Simulation summary

Compound, Symmetry, System, Functional, Remark, Result
palladium cobalt oxide delafossite, -, r2SCAN-relaxed structure, GGA-PBEsol, -, "ballistic-limit conductance per cross-sectional area, current crossing the (0001) plane 0.0373 ×10¹⁵ S/m²; ballistic-limit conductance per cross-sectional area, current crossing the (10-10) plane 0.401 ×10¹⁵ S/m²; ballistic-limit conductance per cross-sectional area, current crossing the (11-20) plane 0.434 ×10¹⁵ S/m²; ballistic-limit conductance per cross-sectional area, current crossing the (10-11) plane 0.397 ×10¹⁵ S/m²"
beta-trisilicon tetranitride, P63/m, "C_N-O_i complex, charge +2, spin 1/2, on the N site with 3 Si at a mean 1.73 Å, about C1 symmetry, nucleus: Si with 4 N at 1.71 to 1.94 Å, 2.79 Å from the atom with the most spin", DD-PBE0 on HSE06 geometries, -, ∫(ρ↑ − ρ↓) dV over the atom's Voronoi cell 0.025 electrons
aqueous cleavage of the Si-H bond of Si(SiH3)3-H (a cluster model of silicon) by HF with HCl, -, "1 M pre-complexed etchant, +3 explicit H2O, direct reaction, no adduct formed", LC-ωPBE-D3(BJ)/SMD//B3LYP-D4, this method missed its lab check, "G_rel of the reactant complex (RC) at 25 °C, with the infinitely separated reactants set to zero 26.9 kJ mol⁻¹; activation free energy ΔG‡ for Si–H scission with Si–F bond formation and 2 H transfers at 25 °C (referenced to infinitely separated reactants) 99.7 kJ mol⁻¹; Gibbs energy ΔG of the post-reactive complex relative to the reactants at infinite separation (25 °C) -32.7 kJ mol⁻¹"
MnP-type nickel monosilicide, -, Fe_Ni, RPBE, not checked against measurements, "P_min, lowest principal value of the elastic dipole tensor Pij (P > 0 for expansion) -2.5 eV; P2, elastic dipole tensor eigenvalue with P1 ≤ P2 ≤ P3 (positive for expansion) -1.8 eV; highest principal component of the elastic dipole tensor, P_max (positive for expansion of the host) 1.5 eV"
amorphous InGaZnO4 with 6.9 OH/nm², -, "reaction O-[C3H9Si]* + Hf(NMe2)4 → O-Hf(NMe2)3* + [C3H9Si]NMe2 (Hf(NMe2)4 = tetrakis(dimethylamido)hafnium) at a full inhibitor layer of (dimethylamino)trimethylsilane (bound by SiMe3(NMe2) + H* → SiC3H9* + C2H7N; 3.4 per nm²), less one molecule per cell,, simulation cell cross-section 1.16 nm²", HSE06-D3(BJ)//r2SCAN+rVV10, not checked against measurements; one patch of a glass that a learned potential made; the slab has a lower form, ETS relative to the separated reactants 1.90 eV; activation barrier relative to the adsorbed state 2.78 eV; adsorbed-product state energy with respect to the isolated reactants 1.35 eV; ΔE_rxn (separated reactants → separated products) -0.03 eV
P-site-doped InP (F-43m) with 7.3×10²⁰ C atoms per cm³ (3.7% of that sublattice), -, "periodically arranged neutral impurities, cell dimensions from r2SCAN+rVV10 for the undoped crystal, no spin-orbit interaction", TASK on r2SCAN geometries, not checked against measurements, "hole–dopant coupling strength (RMS matrix element × cell volume, Δk = 0.62 Å⁻¹, 0.28 eV from the VBM) 7 eV Å³"
gas-phase reaction Al(CH2CHCH2)(C2H5)2 → Al(C2H5)2 + CH2CHCH2, -, -, PBE0-D3(BJ), not checked against measurements, "molar enthalpy of reaction at 298 K 277.9 kJ mol⁻¹; ΔrS at 298 K, 1 bar 181 J/(mol K)"
monoclinic zirconium(IV) oxide, -, "W_Zr, N↑ − N↓ equivalent to 2 μB at q = 0 and 3 μB at q = -1", r²SCAN, the host also self-traps holes; such energies were too low in their lab check, vertical emission energy for radiative capture of a hole by the defect in charge state -1 2.92 eV